PBE+D3(BJ) predicts that CdSiN2 (P-6m2) (on the lattice of ZnSiN2) has a DOS at EF of 0.358 states/eV per atom.
DFT-PBEsol gives tetragonal NaEuCd2 (P4/mmm) a DOS at EF of 0.858 states/eV per atom, a spin polarization near the Fermi level of 6.94 % and a largest local spin magnetic moment μ_spin of 6.815 μB.
DFT (LDA) gives CuBiH4 (Cmmm) (at 4 GPa) a DOS at EF of 0.217 states/eV per atom.
r2SCAN+rVV10 predicts that trigonal vanadium disulfide (P-3m1) (+3.6% equibiaxial strain in (0001)) has a DOS at EF of 1.155 states/eV per atom, a mean Fermi speed of 2.266 10⁵ m/s, an elastic strain energy of 25.41 meV atom⁻¹ and an avg. in-plane stress (+ = tension) of 6.215 GPa.
DFT (LDA) gives cubic rhodium metal (Fm-3m) a DOS at EF of 1.192 states/eV per atom and a mean Fermi speed of 6.508 10⁵ m/s.
DFT-PBE gives cubic PO2 (Fm-3m) a DOS at EF of 0.390 states/eV per atom and a mean Fermi speed of 4.743 10⁵ m/s.
AM05 predicts that tetragonal ScCd4 (I4/m) (uniaxially strained by -3% along [001]) has a DOS at EF of 0.574 states/eV per atom.
RPBE gives orthorhombic Nb3CrN4 (Imm2) (-1.5% equibiaxial strain in (010)) a DOS at EF of 0.357 states/eV per atom.
LDA (VWN) predicts that CoTe2 (P63/mmc) has a DOS at EF of 0.718 states/eV per atom.
RPBE+SOC predicts that cubic germanium antimonide (Fm-3m) (remark: doubtful) has a DOS at EF of 0.542 states/eV per atom.
DFT-PBE predicts that δ′-NbN (P63/mmc) (started as NiAs type) has a DOS at EF of 0.311 states/eV per atom, a mean Fermi speed of 4.362 10⁵ m/s and a relative total energy (P63/mmc phase taken as zero) of 132.0 meV atom⁻¹.
DFT-r2SCAN gives hexagonal TiWAl (P-6m2) a DOS at EF of 0.399 states/eV per atom and a mean Fermi speed of 5.310 10⁵ m/s.
DFT-PBE gives hexagonal RhCo (P-6m2) (+1.5% equibiaxial strain in (11-20)) a DOS at EF of 1.013 states/eV per atom, a mean Fermi speed of 3.764 10⁵ m/s, a spin polarization near the Fermi level of -36.59 %, a largest local spin magnetic moment μ_spin of 1.980 μB, an elastic strain energy of 7.722 meV atom⁻¹ and an avg. in-plane stress (+ = tension) of 6.308 GPa.
DFT-r2SCAN predicts that hexagonal Ta3Pt3Ge2Si (P-6) (cell parameters taken from Ta3Co3Ge2Si) has a DOS at EF of 0.609 states/eV per atom.
DFT-PBEsol gives tetragonal ordered Zr0.5Hf0.5C (P4/mmm) a DOS at EF of 0.141 states/eV per atom, a GH of 178.9 GPa, a Hill Young's modulus EH of 430.9 GPa, a C11 of 474.3 GPa, a C12 of 148.4 GPa and a C13 of 105.1 GPa.
DFT-r2SCAN predicts that orthorhombic WTiO4 (Cmmm) (-2% equibiaxial strain in (010)) has a DOS at EF of 0.572 states/eV per atom.